Simulation summary

| Formula | Space group | System | Method | Remark | Result |
|---|---|---|---|---|---|
| HfO2/SiO2 on Si0.75Ge0.25(001) strained to Si | - | O atom (bonded to 2 Si at 1.61 to 1.65 Å with an angle of 148°; 2.2 Å from the defect's centre; 1.1 Å into the amorphous SiO2 from the Si0.75Ge0.25/SiO2 interface at the channel's upper face) at an O vacancy (charge 0; at the Si0.75Ge0.25/SiO2 interface at the channel's upper face) in a stack | HSE06 ΔSCF | atoms' shifts narrowly missed their lab check; one small model of the interface; the alloy is an ordered stand-in | O 1s XPS peak shift on the binding-energy scale, measured from the mean position inside the defect-free amorphous SiO2 covering the top of the channel -0.60 eV |
| Al2O3/GaAs(001) stack (Ga-terminated substrate) | - | O atom (bonded to 2 Al at 1.69 to 1.71 Å with an angle of 157°; 1.9 Å into the amorphous Al2O3 from the interface) in a stack | PBEsol ΔSCF on HSE06 geometries | atoms' shifts narrowly missed their lab check; one small model of the interface | O 1s core-level shift with respect to the mean binding energy in the a-Al2O3 interior -2.07 eV; initial-state contribution to the O 1s core-level shift relative to the mean line inside the amorphous Al2O3 -1.79 eV; O 1s binding-energy shift due to final-state effects (reference: average line inside the amorphous Al2O3 film) -0.28 eV |
| amorphous ZrO2 on amorphous Al2O3 | - | O atom (bonded to 4 Zr at 2.08 to 2.73 Å; 1.8 Å into the amorphous ZrO2 from the interface) in a stack | HSE06 ΔSCF | atoms' shifts narrowly missed their lab check; one small model of the interface | O 1s core-level shift with respect to the mean binding energy in the a-ZrO2 interior -0.54 eV |
| amorphous Ga-Zn oxide (Ga:Zn = 1:5) | - | O atom (of a hydroxyl; neighbours Ga at 1.89 Å (which has 4 O), Zn at 1.96 Å (4 O); H at 0.988 Å; 0.99 Å from the defect) at interstitial H (charge +1; as a hydroxyl; nearest metals Ga at 2.3 Å, Zn at 2.6 Å, Ga at 2.7 Å, Zn at 2.9 Å and Zn at 3.1 Å) | LAK ΔSCF on r2SCAN geometries | a learned potential made the glass; without the cell's charged background, about 0.2 eV higher per unit of positive charge | oxygen 1s core-level binding energy minus its mean value in the film without defects 1.20 eV |
| relaxed-Si0.75Ge0.25(001)/SiO2 heterostructure | - | O atom (bonded to 2 Si at 1.61 to 1.62 Å with an angle of 158°; 0.2 Å into the Si0.75Ge0.25 from the interface) in a stack | PBEsol ΔSCF on HSE06 geometries | atoms' shifts narrowly missed their lab check; one small model of the interface; the alloy is an ordered stand-in; includes this model's interface dipole | O 1s core-level shift with respect to the mean binding energy in the a-SiO2 interior -1.36 eV; initial-state contribution to the O 1s core-level shift relative to the mean line inside the amorphous SiO2 -0.22 eV; O 1s binding-energy shift due to final-state effects (reference: average line inside the amorphous SiO2 film) -1.14 eV |
| InGaZnO4 with an amorphous structure | - | O atom (neighbours In at 2.16 Å (which has 6 O), In at 2.19 Å (6 O), In at 2.20 Å (4 O), In at 2.24 Å (6 O); 3.47 Å from the defect) at interstitial H (charge -1; as H on metal; nearest metals Zn at 1.8 Å, In at 1.8 Å, In at 2.6 Å, In at 3.2 Å and Ga at 3.3 Å) | LAK ΔSCF on r2SCAN geometries | not checked against measurements; a learned potential made the glass; usually not the lowest form at this charge; includes a lasting rearrangement of the glass; without the cell's charged background, about 0.2 eV higher per unit of positive charge | oxygen 1s core-level binding energy minus its mean value in the film without defects -0.56 eV |
| baddeleyite (ZrO2) | - | chlorine–oxygen defect pair (Cl_O–O_i), charge +1, on the O site with 3 Zr at 2.05 to 2.16 Å, atom: O with 1 O at 1.49 Å and 2 Zr at 2.14 to 2.26 Å, part of the defect | r2SCAN ΔSCF | such values missed their lab check | O 1s core-level binding energy shift relative to the average over O sites in the perfect crystal 2.13 eV; O 1s BE shift due to initial-state effects, relative to the pristine bulk value averaged over O sites 2.07 eV; core-hole screening component of the O 1s XPS chemical shift with respect to the mean over oxygen sites in the defect-free crystal 0.06 eV |
| bare (010) surface of NiSi (space group Pnma, b < a and b < c) | - | O atom (in OH; bonded to H, and to Si of the surface; donating an H bond to O) of reacted EtCOOH (split into C3H5O (on Ni and Si) and OH (on Si)), surface coverage 0.89 nm⁻² | r2SCAN ΔSCF on r2SCAN+rVV10 geometries | not checked against measurements; the thin slab distorts; the surface is metastable, as it has a lower form; other products may be lower | core-level O 1s binding-energy shift (relative to O bonded to H and C in gaseous EtCOOH, after adding the adsorbate-free surface's work function) -4.04 eV; initial-state part of the O 1s shift (relative to O bonded to H and C in gaseous EtCOOH, after adding the adsorbate-free surface's work function) -0.97 eV; final-state (screening) part of the O 1s shift (relative to O bonded to H and C in gaseous EtCOOH, after adding the adsorbate-free surface's work function) -3.07 eV |
| amorphous In-Ga-Zn oxide (In:Ga:Zn = 3:1:2) | - | O atom (neighbours Zn at 1.98 Å (which has 4 O), Zn at 2.08 Å (4 O), In at 2.14 Å (6 O), In at 2.16 Å (6 O)), defect-free, quenched sample 6 | r2SCAN ΔSCF | not checked against measurements; a learned potential made the glass | oxygen 1s core-level binding energy minus its mean value in the film without defects -0.08 eV |
| amorphous indium gallium zinc oxide with an atomic ratio of In:Ga:Zn = 5:1:3 | - | O atom (of a hydroxyl; neighbours Zn at 1.96 Å (which has 4 O), In at 2.20 Å (6 O), In at 2.63 Å (6 O); H at 0.997 Å; 1.0 Å from the defect) at interstitial H (charge +1; as a hydroxyl; nearest metals Zn at 2.4 Å, In at 2.5 Å, In at 2.8 Å, In at 3.0 Å and In at 3.1 Å) | LAK ΔSCF on r2SCAN geometries | a learned potential made the glass; without the cell's charged background, about 0.2 eV higher per unit of positive charge | oxygen 1s core-level binding energy minus its mean value in the film without defects 1.06 eV |
| Si0.5Ge0.5(100)-(2×1), with one H on each dimer atom | - | O atom (in O3Ru; bonded to Ru, and to Si of the surface) of reacted RuO4 (split into O3Ru (on Ge and Si) and O (on Si)), coverage 0.82 per nm² | PBEsol ΔSCF on r2SCAN+rVV10 geometries | not checked against measurements; one random arrangement of the alloy; other products may be lower | O 1s binding energy shift relative to O bonded to Ru in gas-phase RuO4 -4.15 eV |
| a-SiO2 (4.1 OH/nm²) | - | O atom (in C3H6O; bonded to C, and to Si of the surface; accepting an H bond from O) of reacted acetone (inserted into a surface Si-O bond), surface coverage 0.69 nm⁻² | PBEsol ΔSCF on r2SCAN+rVV10 geometries | not checked against measurements; one small patch, and a learned potential made the glass; the surface is metastable, as it has a lower form; other products may be lower | core-level O 1s binding-energy shift (relative to O bonded to C in gaseous acetone) 0.57 eV |
| In-Ga-O in the amorphous phase (In:Ga at. ratio 1:1) | - | O atom (neighbours Ga at 2.01 Å (which has 5 O), In at 2.19 Å (5 O), In at 2.21 Å (6 O), Ga at 2.31 Å (4 O); 2.3 Å from the defect) at an O vacancy holding one H (charge +1; as H on metal; the missing O was bonded to 3 In and 1 Ga; nearest metals Ga at 1.8 Å, In at 2.3 Å, In at 2.4 Å, Ga at 3.2 Å and In at 3.3 Å) | r2SCAN ΔSCF | not checked against measurements; a learned potential made the glass; without the cell's charged background, about 0.2 eV higher per unit of positive charge | oxygen 1s core-level binding energy minus its mean value in the film without defects -0.13 eV |
| clean NiAl(110) surface | - | O atom (bonded to C and Al, and to Al of the surface) of intact adsorbed AlMe2(OiPr), surface coverage 1.08 nm⁻² | RPBE ΔSCF on r2SCAN+rVV10 geometries | not checked against measurements | core-level O 1s binding-energy shift (relative to O bonded to C and Al in gaseous AlMe2(OiPr), after adding the adsorbate-free surface's work function) -0.57 eV |
| amorphous In-Ga-Zn oxide (In:Ga:Zn = 2:1:1) | - | O atom (neighbours In at 2.05 Å (which has 4 O), Zn at 2.10 Å (5 O), In at 2.24 Å (6 O), In at 2.29 Å (6 O)), defect-free, quenched sample 3 | LAK ΔSCF on r2SCAN geometries | not checked against measurements; a learned potential made the glass | oxygen 1s core-level binding energy minus its mean value in the film without defects -0.15 eV |
| Al-doped HfO2/SiO2 on Si(001) | - | O atom (bonded to 1 Al at 1.80 Å and 2 Hf at 2.10 to 2.13 Å; 2.5 Å into the amorphous HfO2 from the SiO2/HfO2 interface nearest the channel's lower face) in a stack | r2SCAN ΔSCF on HSE06 geometries | atoms' shifts narrowly missed their lab check; one small model of the interface; a final state kept from drawing electrons into an empty level; includes this model's interface dipole | O 1s core-level shift relative to the mean binding energy inside the amorphous SiO2 on the channel's top face -0.19 eV |
| cubic Sc2O3 | Ia-3 | aluminum dopant on a scandium site, charge 0, on the Sc site with 6 O at 2.12 Å, atom: O with 1 Al at 1.97 Å and 3 Sc at 2.10 to 2.16 Å, 2.0 Å from the defect | r2SCAN ΔSCF | such values missed their lab check | ΔEB(O 1s) relative to the perfect crystal -0.02 eV; O 1s BE shift due to initial-state effects, relative to the perfect lattice -0.15 eV; ΔEB(O 1s) due to final-state effects (vs. the pristine host) 0.13 eV |
| In-Zn-O in the amorphous phase (In:Zn at. ratio 1:5) | - | O atom (of a hydroxyl; neighbours Zn at 2.00 Å (which has 5 O), Zn at 2.00 Å (4 O), Zn at 2.02 Å (4 O); H at 1.022 Å; 1.02 Å from the defect) at interstitial H (charge +1; as a hydroxyl; nearest metals Zn at 2.4 Å, Zn at 2.4 Å, Zn at 2.4 Å, Zn at 2.5 Å and Zn at 2.5 Å) | HSE06 ΔSCF on r2SCAN geometries | a learned potential made the glass; without the cell's charged background, about 0.2 eV higher per unit of positive charge | oxygen 1s core-level binding energy minus its mean value in the film without defects 1.40 eV |
| In-Zn-O in the amorphous phase (In:Zn at. ratio 1:3) | - | hydroxyl's O at interstitial H (charge +1) | HSE06 ΔSCF on r2SCAN geometries | a learned potential made the glass; without the cell's charged background, about 0.2 eV higher per unit of positive charge; some sites include a lasting rearrangement of the glass | O 1s core-level shift (CLS) averaged over 15 sites and referenced to the mean O binding energy in the defect-free film 1.44 eV; minimum ΔEB(O 1s) over 15 sites, referenced to the mean for O in the defect-free film 0.78 eV; XPS binding-energy shift of O 1s from the oxygen average in the defect-free film (highest value among 15 sites) 2.14 eV; O 1s core-level shift (CLS) from the mean O 1s binding energy of the defect-free film, averaged over the 3 sites with 1 In and 2 Zn nearest neighbours 1.61 eV; average O 1s chemical shift for oxygen bonded to 3 Zn (9 sites, relative to the mean oxygen binding energy in the defect-free film) 1.53 eV |
| Al2O3 on (110)-oriented In0.5Ga0.5As | - | O atom (bonded to 2 Al at 1.66 to 1.68 Å with an angle of 137°; 3.0 Å into the amorphous Al2O3 from the interface) in a stack | HSE06 ΔSCF | atoms' shifts narrowly missed their lab check; one small model of the interface; the alloy is an ordered stand-in | O 1s core-level shift with respect to the mean binding energy in the a-Al2O3 interior -1.95 eV |
| amorphous In-Zn oxide (In:Zn = 1:1) | - | O atom (of those within 4 Å) whose 1s level changes most at an O vacancy holding two H (charge 0) | LAK ΔSCF on r2SCAN geometries | not checked against measurements; a learned potential made the glass; some sites include a lasting rearrangement of the glass | O 1s core-level shift (CLS) averaged over 4 sites and referenced to the mean O binding energy in the defect-free film 0.09 eV; minimum ΔEB(O 1s) over 4 sites, referenced to the mean for O in the defect-free film -0.15 eV; XPS binding-energy shift of O 1s from the oxygen average in the defect-free film (highest value among 4 sites) 0.41 eV; O 1s XPS BE shift variability between sites (1 SD, n = 4) 0.23 eV |
| o-Hf0.5Zr0.5O2(100) on a-Al2O3 | - | O atom (bonded to 2 Zr at 2.02 to 2.12 Å and 1 Hf at 2.12 Å; 2.1 Å into the orthorhombic Hf0.5Zr0.5O2 from the interface) in a stack | PBEsol ΔSCF on HSE06 geometries | atoms' shifts narrowly missed their lab check; one small model of the interface; the alloy is an ordered stand-in | O 1s core-electron binding-energy shift ΔEb against the site-averaged value inside orthorhombic Hf0.5Zr0.5O2 -0.31 eV; initial-state part of the O 1s shift (relative to the mean line inside the orthorhombic Hf0.5Zr0.5O2) -0.39 eV; final-state (screening) part of the O 1s shift (relative to the mean line inside the orthorhombic Hf0.5Zr0.5O2) 0.08 eV |
| hydroxylated monoclinic HfO2 (-111) facet with 2.3 terminal OH and 2.3 μ-OH groups per nm² | - | O atom (bonded to C) of intact adsorbed tricarbonyl(1,3-cyclohexadiene)ruthenium, surface coverage 0.76 nm⁻² | PBEsol ΔSCF on r2SCAN+rVV10 geometries | not checked against measurements | core-level O 1s binding-energy shift (relative to O bonded to C in gaseous Ru(chd)(CO)3) -0.16 eV |
| model structure 2 for the SiO2-on-Si(001) system | - | O atom (bonded to 2 Si at 1.59 to 1.77 Å with an angle of 157°; 3.6 Å from the defect's centre; 1.9 Å into the amorphous SiO2 from the interface) at an O dangling bond (backed by one Si) (charge -1; 2.6 Å into the amorphous SiO2 from the interface) in a stack | r2SCAN ΔSCF on HSE06 geometries | atoms' shifts narrowly missed their lab check; one small model of the interface | defect-induced shift in the O 1s binding energy of the same atom -2.14 eV |
| amorphous HfO2 on amorphous Al2O3 | - | O atom (bonded to 1 Al at 1.80 Å and 2 Hf at 2.01 to 2.27 Å; 4.9 Å from the defect's centre; 1.6 Å into the amorphous HfO2 from the interface) at an O vacancy (charge 0; 1.0 Å into the amorphous Al2O3 from the interface) in a stack | HSE06 ΔSCF | atoms' shifts narrowly missed their lab check; one small model of the interface | O 1s core-level shift with respect to the mean binding energy in the interior of a-HfO2 without the defect 0.03 eV |
| amorphous SiO2 between Ru(0001) electrodes with 1.1 more O per nm² | - | O atom (bonded to 2 Si at 1.61 to 1.62 Å with an angle of 146°; 2.5 Å from the defect's centre; 3.5 Å into the amorphous SiO2 from the electrode's outer plane) at F on O's site (2.4 Å into the amorphous SiO2 from the electrode's outer plane) in a stack | r2SCAN ΔSCF | atoms' shifts narrowly missed their lab check; one small model of the interface | defect-induced shift in the O 1s binding energy of the same atom 0.67 eV |
| amorphous indium gallium zinc oxide with an atomic ratio of In:Ga:Zn = 1:2:1 | - | O atom (neighbours Ga at 1.83 Å (which has 4 O), Ga at 1.85 Å (4 O), In at 2.32 Å (6 O)), undefected host, quenched structure no. 4 | r2SCAN ΔSCF | not checked against measurements; a learned potential made the glass | oxygen 1s core-level binding energy minus its mean value in the film without defects 0.23 eV |
| bare C54-TiSi2(001) | - | O atom (bonded to C, and to Si and Ti of the surface) of intact adsorbed EtCOOH, coverage 0.64 per nm² | PBEsol ΔSCF on r2SCAN+rVV10 geometries | not checked against measurements; the thin slab distorts; the surface is metastable, as it has a lower form; a bond of the surface opens | core-level O 1s binding-energy shift (relative to O bonded to C in gaseous EtCOOH, after adding the adsorbate-free surface's work function) -2.09 eV |
| amorphous indium gallium zinc oxide with an atomic ratio of In:Ga:Zn = 2:1:2 | - | O atom (neighbours Zn at 2.00 Å (which has 4 O), Zn at 2.03 Å (4 O), In at 2.08 Å (4 O), In at 2.20 Å (5 O); 2.93 Å from the defect) at an O vacancy (charge 0; the missing O was bonded to 2 In and 2 Zn; nearest metals Zn at 1.8 Å, In at 1.9 Å, Zn at 2.2 Å, In at 2.5 Å and In at 2.9 Å) | r2SCAN ΔSCF | not checked against measurements; a learned potential made the glass; it may ionize in a larger cell | oxygen 1s core-level binding energy minus its mean value in the film without defects 0.46 eV |
| atomistic model 2 of the all-amorphous HfO2-on-SiO2 stack | - | O atom (bonded to 2 Si at 1.65 to 1.68 Å and 1 Hf at 2.25 Å; 0.6 Å into the amorphous SiO2 from the interface) in a stack | PBEsol ΔSCF on HSE06 geometries | atoms' shifts narrowly missed their lab check; one small model of the interface; includes this model's interface dipole | O 1s core-level shift with respect to the mean binding energy in the a-HfO2 interior 2.26 eV; initial-state contribution to the O 1s core-level shift relative to the mean line inside the amorphous HfO2 1.14 eV; O 1s binding-energy shift due to final-state effects (reference: average line inside the amorphous HfO2 film) 1.12 eV |
| alpha-Al2O3 | R-3c | fluorine–gallium defect pair (F_O–Ga_Al), charge +1, atom: O with 3 Al at 1.88 to 1.98 Å and 1 Ga at 1.89 Å, 1.9 Å from the defect | r2SCAN ΔSCF | such values missed their lab check | ΔEB(O 1s) relative to the perfect crystal 0.65 eV; O 1s BE shift due to initial-state effects, relative to the perfect lattice 0.88 eV; ΔEB(O 1s) due to final-state effects (vs. the pristine host) -0.23 eV |
| amorphous Ga-Zn oxide (Ga:Zn = 1:2) | - | O atom (of those within 4 Å) whose 1s level changes most at an O vacancy holding one H (charge -1; with two electrons trapped on metals) | r2SCAN ΔSCF | not checked against measurements; a learned potential made the glass; without the cell's charged background, about 0.2 eV higher per unit of positive charge; some sites may ionize in a larger cell; some sites include a lasting rearrangement of the glass; most sites are probably less stable than at charge +1 | O 1s core-level shift (CLS) averaged over 5 sites and referenced to the mean O binding energy in the defect-free film -0.21 eV; minimum ΔEB(O 1s) over 5 sites, referenced to the mean for O in the defect-free film -0.80 eV; XPS binding-energy shift of O 1s from the oxygen average in the defect-free film (highest value among 5 sites) 0.20 eV |